Si(111) with a full layer of H, one on each top Si atom, etch step (*Si)SiF3 → *SiF + SiF2(g) (SiF2 leaving; once the site has reacted with 2 HF), 1.15 nm² cell | r2SCAN+rVV10 | Si-F distance at the transition state (a bond that the reaction forms) 2.18 Å | Si-F distance at the transition state (a bond that the reaction breaks) 1.72 Å | Si-Si distance at the transition state (a bond that the reaction breaks) 3.02 Å | lower bound on the transition state's imaginary frequency 215 cm-1
the gas-phase reaction BHI2 → BI + HI | ωB97M(2)//PBE0-D3(BJ) (remark: not checked against measurements) | reaction enthalpy at 298 K 344.0 kJ/mol
surface reaction Ti(CH3)2Cl2_ads → Ti(CH3)Cl2_ads + CH3_ads on Al3Ti(110), Al termination | r2SCAN+rVV10//rev-vdW-DF2 (remark: the same calculation in rev-vdW-DF2 missed its lab check; the saddle has no imaginary mode on a rigid slab) | activation barrier from the adsorbed reactant 0.58 eV
polar orthorhombic (Pca21) ZrO2 with S on 6.25% of the anion sites, stress-free, Zr32O60S4 cell | DFT-LDA (remark: not checked against measurements) | mean optical permittivity 6.08
α-cristobalite SiO2(101) with 4.9 Q3 silanols (single Si-OH) per nm², reaction O-SiMe2(NMe2)* + H → O-SiMe(NMe2)(CH2)* + H2 (hydrogen abstraction by a radical; following O-H* + SiMe2(NMe2)2 → O-SiMe2(NMe2)* + HNMe2; the grafted Si is bonded to one O of the surface), 1.63 nm² cell | transition-state theory on rev-vdW-DF2//r2SCAN+rVV10 (remark: not checked against measurements) | log10 of the rate of crossing the barrier in s⁻¹ (from the gas at 1 Torr, per free site, 100 °C) 4.6 | log10 of the rate of crossing the barrier in s⁻¹ (from the gas at 1 Torr, per free site, 200 °C) 4.8 | log10 of the rate of crossing the barrier in s⁻¹ (from the gas at 1 Torr, per free site, 300 °C) 4.9 | log10 of the rate of crossing the barrier in s⁻¹ (from the gas at 1 Torr, per free site, 400 °C) 5.0
dissociative electron attachment to gas-phase SO2(OH) producing SO2⁻ and OH | ωB97M-V//ωB97X-D3(BJ) (remark: not checked against measurements) | thermochemical threshold energy at 0 K -0.05 eV
HfZrO4 (HZO) (Pc, monoclinic), H(i)–Sc(Hf), polar orthorhombic phase, Hf and Zr in alternate (001) planes, charge +1, C1 symmetry, atom: the defect's H, with 1 O, 1 Sc and 1 Zr as neighbours | r2SCAN meta-GGA | single-atom (Einstein) wavenumber (stiffest axis, with all other atoms held) 3406 cm-1 | single-atom (Einstein) wavenumber (middle axis, with all other atoms held) 946 cm-1 | single-atom (Einstein) wavenumber (softest axis, with all other atoms held) 784 cm-1
wurtzite ZnO (P63mc), vacancy of O next to a vacancy of O, charge +1, spin 1/2, about C1 symmetry, nucleus: O with 4 Zn at 1.93 to 2.00 Å, 3.8 Å from the atom with the most spin | r2SCAN on HSE06 geometries (remark: this charge is never the stable one; in a test radical the isotropic part was over 25% off the all-electron value) | isotropic ¹⁷O hyperfine coupling a -17.2 MHz | axial ¹⁷O hyperfine coupling b (A∥ = a + 2b) -3.76 MHz
α-Al2O3 (R-3c), interstitial C, net spin 1 μB at charge +1 and 0 μB at charge 0, in a metastable form at charge +1 | r2SCAN meta-GGA (remark: one charge is never the lowest (negative U)) | mass-weighted displacement ΔQ between the charge states (+1/0) 1.28 amu^½ Å | largest displacement of an atom between the charge states (+1/0) 0.11 Å
Rh/Rh via interface, fcc (111) on both sides, with 3.6 O atoms/nm² at the interface, listed from the bottom up, close-packed rows parallel, the two leads aligned | PBEsol + Landauer transport (remark: the same calculation in r2SCAN missed its lab check on sharp joins of pure metals; an idealized interface; its magnetic state is unsure) | specific resistance 0.180 fΩ m² | mean electron reflection probability 28.1 % | Landauer conductance per area 1.558 ×10¹⁵ S/m²
the gas-phase reaction TiPhCl3 → TiCl3 + Ph | ωB97M-V//PBE0-D3(BJ) (remark: not checked against measurements; unsure, as CCSD(T) disagrees) | bond dissociation enthalpy at 298 K 241.7 kJ/mol | Gibbs energy of reaction at 298 K and 1 bar 191 kJ/mol | Gibbs energy of reaction at 500 K and 1 bar 155 kJ/mol | Gibbs energy of reaction at 700 K and 1 bar 119 kJ/mol
hydroxylated monoclinic HfO2(-111) surface (2.3 terminal OH/nm², 2.3 bridging OH/nm²), C atom (bonded to 3 H and Si; one of 3 alike) of intact adsorbed SiMe3(OMe), coverage 0.76 per nm² | r2SCAN on r2SCAN+rVV10 geometries (remark: at best metastable, as a reacted form is lower) | Bader charge of C (ground state) -0.71 e | Bader charge of C (with the core hole, counting its charge) -1.39 e | adsorbate's gain of Bader electrons with the core hole (which overstates the charge transfer) 0.09 | range of the initial-state C 1s shifts over the like atoms (highest less lowest) 0.36 eV
H_O in a-InGaO (In:Ga = 1:1), mean over sites | HISS (remark: a learned potential made the glass; not checked against measurements; in r2SCAN it would probably ionise first at some sites) | lowest single-hop barrier (charge +1, from H on metal to a hydroxyl) 1.39 eV | lowest single-hop barrier (charge +1, H moves among the metals) 1.71 eV
bilayer MoSe2 (0° twist, sliding from AbA BcB to AbA CaC), under a vertical pressure of 0.5 GPa, sites lettered from the bottom, anions in capitals | DFT-LDA (remark: not checked against measurements) | lattice constant (fixed at the lone layer's) 3.244 Å | change in the electrostatic potential step (vacuum above minus below) 154.9 mV | switchable 2D polarization (half the magnitude of the change in the vertical dipole per area) 0.686 pC/m | sliding barrier 24.53 meV per unit cell | sliding barrier per area 2.691 meV/Å² | peak interlayer shear stress 733 MPa
GaF3(01-12) surface with one added formula unit of GaF3, reaction Ga* + 3 F* + 3 HCl(g) → GaCl3(g) + 3 HF(g) at the added Ga atom (originally bonded to 6 F), 2.01 nm² cell | r2SCAN+rVV10 (remark: this method missed its lab check on which materials etch) | overall reaction energy per atom removed 1.86 eV
ZrB12 (zirconium dodecaboride) (Fm-3m, cubic), r2SCAN structure | r2SCAN + Boltzmann transport with a constant mean free path (remark: this method missed its lab check) | ordinary weak-field Hall coefficient at 295 K (negative if electron-like) -2.30 ×10⁻¹⁰ m³/C
gaseous NiCl, name: nickel monochloride | ωB97X-D3(BJ) | zero-point energy 0.023 eV | harmonic wavenumber 366 cm-1
missing O atom near the interface of amorphous HfO2 with amorphous In3GaZn2O8, 5.5 Å into the amorphous In3GaZn2O8 from interface 2, at a site bonded to 1 Ga + 1 In + 1 Zn | HSE06 hybrid DFT (remark: one site in one model; shallow levels aren't counted; a nearby site is lower; a lower state of another sort isn't counted; a lower structure may be missing) | stable charge across the gap of amorphous In3GaZn2O8 2 e
dissociation of ZnCl2(C2H4) into ZnCl(C2H4) and Cl in the gas phase | PBE0-D3(BJ)//ωB97X-D3(BJ) (remark: not checked against measurements) | bond dissociation energy at 0 K 4.07 eV
CH3N adsorbed on Si-terminated ZrSi2(021) (axes c < a < b) | rev-vdW-DF2 | shortest bond from adsorbate N to surface Si 1.77 Å | shortest bond from adsorbate N to surface Zr 2.29 Å | C-H bond length within the adsorbate 1.10 Å | C-N bond length within the adsorbate 1.48 Å
interstitial Ir in amorphous Si3N4, charge +2, mean over cells' lowest sites | r2SCAN meta-GGA (remark: this method missed its lab check; a learned potential made the glass; the guest binds to a flaw of the glass in some cells) | distance from Ir to its nearest atom 1.98 Å
amorphous InGaZnO4 of low density (5.53 g/cm³), O atom (bonded to 1 In, 1 Ga and 2 Zn; 3.28 Å from the defect) at an O vacancy (charge 0; the missing O was bonded to 3 In; nearest metals In at 1.8 Å, In at 2.3 Å, In at 2.3 Å, Ga at 3.6 Å and Zn at 3.6 Å) | r2SCAN meta-GGA (remark: not checked against measurements; a learned potential made the glass; with the core hole its sign may differ) | initial-state O 1s binding-energy shift (relative to its element's mean in the defect-free film) 0.71 eV | initial-state O 1s binding-energy shift (relative to the same atom without the defect) 0.12 eV
zinc-blende silicon carbide, H(i), 3C polytype, charge 0, spin 1/2, about Cs symmetry, nucleus: Si with 4 C at 1.87 to 1.90 Å, 2.71 Å from the atom with the most spin, mean of 3 alike | PBEsol on HSE06 geometries (remark: this charge is never the stable one; the cell is far too small for this state) | net spin on the atom (in its Voronoi cell) 0.018 electrons
gaseous AlCl(NMe2)2⁻, doublet, anion of: chlorobis(dimethylamido)aluminium | ωB97X-D3(BJ) | zero-point energy 4.472 eV
WSi2 (tungsten disilicide), (2 2 -1) free surface, C11b structure, unreconstructed, vicinal to (110), third lowest-energy edge termination in PBEsol at midway chemical potentials, whose least coordinated atom is W with 5 neighbours, with 1 fewer Si atom per period than the crystal and its terraces would have | GGA-PBEsol (remark: not checked against measurements) | surface energy (chemical potentials midway between the pure elements' limits) 2.95 J/m2
gas-phase dissociative ionization e⁻ + Ag(PMe3) → Ag⁺ + PMe3 + 2 e⁻ | B2GP-PLYP-D3(BJ)//ωB97X-D3(BJ) (remark: not checked against measurements) | thermochemical threshold energy at 0 K 8.11 eV
bare Mo(110), reaction MoCp2H2 → C10H11Mo* + H* (by C-H scission; MoCp2H2 = bis(cyclopentadienyl)dihydridomolybdenum) at a full inhibitor layer of acetylacetone (enol) (bound by Hacac → C5H7O2* + ½ H2; 3.3 per nm²), less one molecule per cell,, 1.54 nm² cell | r2SCAN+rVV10 | Bader charge of the reacting C atom at the transition state -0.47 e | Bader charge of the reacting H atom at the transition state -0.12 e
the reaction Ni(cyclo[CCHCHCHCH])* → Ni* + cyclo[CCHCHCHCH]* on Ni(111) | rev-vdW-DF2 (remark: this method missed its lab check; the saddle has no imaginary mode on a rigid slab) | activation barrier from the adsorbed reactant 0.81 eV
the gas-phase dissociation RhF2 → RhF + F | ωB97M-V//ωB97X-D3(BJ) (remark: not checked against measurements) | bond dissociation energy at 0 K 4.31 eV
polar orthorhombic (Pca21) ZrO2 with Ce on 6.25% of the cation sites, (001) film at -2% biaxial strain, one quasi-random Zr30Ce2O64 cell, uniform polarization reversal through the tetragonal structure | DFT-LDA (remark: the same calculation in r2SCAN+rVV10 missed its lab check; real films switch at far lower fields) | intrinsic coercive field from the path's steepest slope (forward) 10.0 MV/cm | intrinsic coercive field from the path's steepest slope (backward) 9.9 MV/cm
wz-GaN:Mg,Ti with 8.33% Mg and 8.33% Ti as percentages of all cation sites, stress-free, one quasi-random Ga40Mg4Ti4N48 cell, lowest unconstrained path found for polarization reversal in 48 formula units | GGA-PBEsol (remark: not checked against measurements) | switching barrier 95.7 meV per formula unit
hexagonal cadmium sulfide, Na(Cd) | HSE06 hybrid DFT (remark: this charge state isn't settled) | distance from the Na atom to its nearest neighbour, S (charge +1) 2.54 Å | displacement of the Na atom from the lattice site (charge +1) 0.65 Å